Calculated properties

## the gas-phase addition WOF4 + HI → W(OH)F4I
ωB97X-D3(BJ) results
H···I separation in the product after cleavage of this bond: 3.34 Å
H-I Mayer BO (cleaved bond, product): 0.00
r(W–I) for the bond formed in the product: 2.65 Å
Mayer bond order of the new W-I bond in the product: 1.11
r(H–O) for the bond formed in the product: 0.96 Å
Mayer bond order of the new H-O bond in the product: 0.92

## the gas-phase addition Ta((CH3)3CN)(N(CH3)2)3 + HI → Ta((CH3)3CNH)(N(CH3)2)3I
ωB97X-D3(BJ) results
H···I separation in the product after cleavage of this bond: 2.80 Å
H-I Mayer BO (cleaved bond, product): 0.00
r(Ta–I) for the bond formed in the product: 2.85 Å
Mayer bond order of the new Ta-I bond in the product: 0.84
r(H–N) for the bond formed in the product: 1.01 Å
Mayer bond order of the new H-N bond in the product: 0.90

## the transition state of the gas-phase protolysis TaI5 + N2H4 → Ta(NH2NH)I4 + HI, singlet path, step 1 of 2
ωB97X-D3(BJ) results
r(H–I) for the bond made in the reaction: 2.39 Å
Mayer bond order (MBO) of the H–I bond created during the reaction: 0.21

## gas-phase protonolysis TS for NbI5 + HCl → NbClI4 + HI, on the singlet potential energy surface
ωB97X-D3(BJ) results
H···I separation in the nascent bond: 1.80 Å
MBO(H···I) for the bond being formed: 0.56

## gas-phase protonolysis TS for NbI5 + N2H4 → Nb(NH2NH)I4 + HI, spin multiplicity 1, reaction step 2/2
ωB97X-D3(BJ) results
r(H–I) for the bond made in the reaction: 1.72 Å
Mayer bond order (MBO) of the H–I bond created during the reaction: 0.80